Simulation summary

r2SCAN gives an O atom (bonded to 2 In and 1 Ga; 2.60 Å from the defect) at an O vacancy (charge 0; the missing O was bonded to 1 In, 1 Ga and 1 Zn; nearest metals Ga at 1.5 Å, Zn at 1.7 Å, In at 2.1 Å, Ga at 2.8 Å and Ga at 3.3 Å) in amorphous InGaZnO4 of low density (5.53 g/cm³) (remark: not checked against measurements; a learned potential made the glass; with the core hole its sign may differ) an initial-state chemical shift of the O 1s binding energy from its mean in the defect-free film of 0.70 eV and an initial-state O 1s core-level shift (CLS) from the same atom's binding energy in the pristine structure of 0.20 eV.